DFT results

LC-ωPBE-D3(BJ)/SMD//B3LYP-D4 gives the aqueous oxidation of the Ga-As bond of Ga(OH)2(H2O)-AsH2 (a cluster model of GaAs) by Cl2 (3 further explicit waters, etchant at 1 mol/L, multistep oxidation) (remark: this method missed its lab check; the change with temperature is unreliable; rough, as its top isn't a saddle; the metal has fewer neighbors than in many solids, so may react far more easily than its film; the metal may hold too few waters; ωB97M-V's barriers on metals are below measured ones) a log10 of the Eyring rate constant per bond (s⁻¹) at 80 °C and 1 M etchant of 9.7.
PBE0-D3(BJ)/SMD//B3LYP-D4 predicts that the aqueous GeH$_2$(SiH$_3$)-OH + F⁻ reaction (Ge–O cleavage, SiGe cluster model) (explicit solvation by 3 further H2O, 1 mol dm⁻³ etchant, by an associative mechanism) (remark: this method missed its lab check; the change with temperature is unreliable; rough, as its top isn't a saddle) has a log10 of the Eyring rate constant per bond (s⁻¹) at 80 °C and 1 M etchant of -1.1.
ωB97M-V/C-PCM//B3LYP-D4 gives the aqueous cleavage of the Ge-O bond of Ge(OH)3-OSiH3 (a cluster model of SiGe's oxide) by acid hydrolysis with H3O⁺ (1 further explicit water, etchant at 1 mol/L, associative path) (remark: this method missed its lab check; the change with temperature is unreliable; with so few waters the barrier may be far off) a log10 of the Eyring rate constant per bond (s⁻¹) at 80 °C and 1 M etchant of 3.4 and a log10 of the Eyring rate constant per bond (s⁻¹) at 160 °C and 1 M etchant of 3.5.
PBE0-D3(BJ)/SMD//B3LYP-D4 gives Si–O bond cleavage in SiF$_3$-OSn(OH)$_3$ (tin silicate cluster model) by HF$_2$⁻ in aqueous solution (explicit solvation by 3 further H2O, 1 mol dm⁻³ etchant, by an associative mechanism) (remark: this method missed its lab check; the change with temperature is unreliable; another path, with a much lower barrier, may be taken instead; the metal has fewer neighbors than in many solids, so may react far more easily than its film; the metal may hold too few waters; forms with a further bridge, which can be much lower, were left out) a log10 of the Eyring rate constant per bond (s⁻¹) at 80 °C and 1 M etchant of 9.1.
r²SCAN-D4/SMD//B3LYP-D4 predicts that Si-H oxidation in Si(SiH$_3$)$_2$(OH)-H by H$_2$O$_2$ with F⁻ in water (Si cluster model) (3 additional explicit water molecules, 1 M preassociated etchant, stepwise oxidation) (remark: this method missed its lab check; the change with temperature is unreliable) has a log10 of the Eyring rate constant per bond (s⁻¹) at 80 °C and 1 M preassociated etchant of 4.3.
r²SCAN-D4/SMD//B3LYP-D4 gives the reaction in water in which H$_2$SO$_5$ oxidizes the Si–H bond of Si(SiH$_3$)$_2$(OH)–H (a molecular model of silicon) (3 additional explicit water molecules, 1 M preassociated etchant, stepwise oxidation) (remark: this method missed its lab check; the change with temperature is unreliable) a log10 of the Eyring rate constant per bond (s⁻¹) at 80 °C and 1 M preassociated etchant of 0.1 and a log10 of the Eyring rate constant per bond (s⁻¹) at 130 °C and 1 M preassociated etchant of 0.6.
LC-ωPBE-D3(BJ)/SMD//B3LYP-D4 predicts that the aqueous SiH(SiH$_3$)(OH)-H + H2O reaction (Si-H cleavage, Si cluster model) (model with 3 extra explicit waters, reacting associatively in pure water) (remark: this method missed its lab check; the change with temperature is unreliable) has a log10(k$_{Eyring}$/s⁻¹) per bond at 80 °C in pure water of -4.3 and a log10(k$_{Eyring}$/s⁻¹) per bond at 160 °C in pure water of -2.7.
LC-ωPBE-D3(BJ)/SMD//B3LYP-D4 predicts that the aqueous Al(OH)$_2$(H$_2$O)-PH$_2$ + H$_3$PO$_4$ reaction (Al–P cleavage, AlP cluster model) (with 3 extra explicit water molecules and 1 M etchant, route where the new group first attaches to the metal) (remark: this method missed its lab check; the change with temperature is unreliable; the metal has fewer neighbors than in many solids, so may react far more easily than its film; the metal may hold too few waters; ωB97M-V's barriers on metals are below measured ones) has a log10 of the Eyring rate constant per bond (s⁻¹) at 80 °C and 1 M etchant of 9.7 and a log10 of the Eyring rate constant per bond (s⁻¹) at 160 °C and 1 M etchant of 9.5.
ωB97M-V/C-PCM//B3LYP-D4 predicts that the splitting of the Si–N linkage of Si(OSiH$_3$)$_2$(NH$_2$)-NHSiH$_3$ (a molecular model of silicon oxynitride) by H$_3$PO$_4$ acting with the H$_3$O⁺ cation in aqueous media (extra explicit H2O: 3, etchant: 1 mol/L, preassociated, mechanism: associative) (remark: this method missed its lab check; the change with temperature is unreliable; probably overstates the barrier, as another protonated group would leave first; ωB97M-V's Si-N barriers are far below those from measured etch rates) has a log10 of the Eyring rate constant per bond (s⁻¹) at 80 °C and 1 M preassociated etchant of 9.8 and a log10 of the Eyring rate constant per bond (s⁻¹) at 160 °C and 1 M preassociated etchant of 9.5.
ωB97M-V/C-PCM//B3LYP-D4 predicts that Zr–O bond cleavage in ZrF$_3$-OZr(OH)$_3$ (a cluster model of ZrO$_2$) by H$_2$O$_2$ in aqueous solution with the reagent's O–O bond left intact (with 3 extra explicit water molecules and 1 M etchant, route where the new group first attaches to the metal) (remark: this method missed its lab check; the change with temperature is unreliable; the metal has fewer neighbors than in many solids, so may react far more easily than its film; the metal may hold too few waters; ωB97M-V's barriers on metals are below measured ones; forms with a further bridge, which can be much lower, were left out) has a log10 of the Eyring rate constant per bond (s⁻¹) at 80 °C and 1 M etchant of 3.1.
ωB97M-V/C-PCM//B3LYP-D4 predicts that the aqueous cleavage of the Y-O bond of Y(OH)2(H2O)-OY(OH)2(H2O) (a cluster model of Y2O3) by HF with H3O⁺ (3 further explicit waters, etchant at 1 mol/L, its parts already together, a path on which the metal first binds the new group) (remark: this method missed its lab check; the change with temperature is unreliable; the metal has fewer neighbors than in many solids, so may react far more easily than its film; the metal may hold too few waters; ωB97M-V's barriers on metals are below measured ones; forms with a further bridge, which can be much lower, were left out) has a log10 of the Eyring rate constant per bond (s⁻¹) at 80 °C and 1 M preassociated etchant of 4.6.
LC-ωPBE-D3(BJ)/SMD//B3LYP-D4 gives the aqueous oxidation of the Ge-Si bond of Ge(OSiH3)3-SiH3 (a cluster model of SiGe under its native oxide) by HO2⁻ (3 further explicit waters, etchant at 1 mol/L, multistep oxidation) (remark: this method missed its lab check; the change with temperature is unreliable; another path, with a much lower barrier, may be taken instead; ωB97M-V's barriers for Ge and SiGe are far above those from measured etch rates) a log10 of the Eyring rate constant per bond (s⁻¹) at 80 °C and 1 M etchant of 0.6.
r²SCAN-D4/SMD//B3LYP-D4 predicts that the aqueous oxidation of the Si-H bond of Si(SiH3)2(OH)-H (a cluster model of silicon) by H2O2 (3 further explicit waters, etchant at 1 mol/L, multistep oxidation) (remark: this method missed its lab check; the change with temperature is unreliable) has a log10 of the Eyring rate constant per bond (s⁻¹) at 80 °C and 1 M etchant of 0.6.
LC-ωPBE-D3(BJ)/SMD//B3LYP-D4 predicts that the aqueous cleavage of the Si-P bond of SiF3-PH2 (a cluster model of phosphorus-doped silicon) by F⁻ (explicit solvation by 3 further H2O, 1 mol dm⁻³ etchant, by an associative mechanism) (remark: this method missed its lab check; the change with temperature is unreliable) has a log10 of the Eyring rate constant per bond (s⁻¹) at 80 °C and 1 M etchant of 4.8.
ωB97M-V/C-PCM//B3LYP-D4 predicts that aqueous-phase B–O bond scission by H2O in the B(OH)$_2$–OSi(OH)$_3$ cluster model of borosilicate glass (model with 2 extra explicit waters, reacting associatively in pure water) (remark: this method missed its lab check; the change with temperature is unreliable) has a log10(k$_{Eyring}$/s⁻¹) per bond at 80 °C in pure water of -1.4 and a log10(k$_{Eyring}$/s⁻¹) per bond at 160 °C in pure water of -0.6.
ωB97M-V/C-PCM//B3LYP-D4 predicts that the aqueous-phase HF$_2$⁻ + Ge(OGeH$_3$)$_2$(GeH$_3$)-GeH$_3$ step cleaving the Ge-Ge bond (cluster representation of germanium with native oxide) (direct mechanism with no adduct intermediate, 3 additional explicit waters, etchant concentration 1 mol/L) (remark: this method missed its lab check; the change with temperature is unreliable; ωB97M-V's barriers for Ge and SiGe are far above those from measured etch rates) has a log10 of the Eyring rate constant per bond (s⁻¹) at 80 °C and 1 M etchant of -5.7.
ωB97M-V/C-PCM//B3LYP-D4 predicts that the aqueous GaCl$_2$(H$_2$O)-OGa(OH)$_2$(H$_2$O) + HCl reaction (Ga–O cleavage, Ga$_2$O$_3$ cluster model) (route starting with metal binding of the new group, in 1 M pre-associated etchant with 3 extra explicit solvent waters) (remark: this method missed its lab check; the change with temperature is unreliable; the metal has fewer neighbors than in many solids, so may react far more easily than its film; the metal may hold too few waters; ωB97M-V's barriers on metals are below measured ones; forms with a further bridge, which can be much lower, were left out) has a log10 of the Eyring rate constant per bond (s⁻¹) at 80 °C and 1 M preassociated etchant of 7.3.
ωB97M-V/C-PCM//B3LYP-D4 gives the aqueous oxidation of the Si-C bond of Si(OH)F2-CH3 (a cluster model of a low-k organosilicate) by H2SO5 (3 further explicit waters, etchant at 1 mol/L, its parts already together, multistep oxidation) (remark: this method missed its lab check; the change with temperature is unreliable; B3LYP-D4 and ωB97M-V disagree, so the saddle may be misplaced; probably too high, as this functional overestimates saddles with a long O-O bond) a log10 of the Eyring rate constant per bond (s⁻¹) at 80 °C and 1 M preassociated etchant of -12.4 and a log10 of the Eyring rate constant per bond (s⁻¹) at 130 °C and 1 M preassociated etchant of -10.4.
PBE0-D3(BJ)/SMD//B3LYP-D4 predicts that the NH$_3$-aided aqueous reaction of water with the SiGe model cluster GeH(SiH$_3$)$_2$-SiH$_3$ that breaks the Ge–Si bond (direct mechanism with no adduct intermediate, 3 additional explicit waters, etchant concentration 1 mol/L) (remark: this method missed its lab check; the change with temperature is unreliable; ωB97M-V's barriers for Ge and SiGe are far above those from measured etch rates) has a log10 of the Eyring rate constant per bond (s⁻¹) at 80 °C and 1 M etchant of -13.2.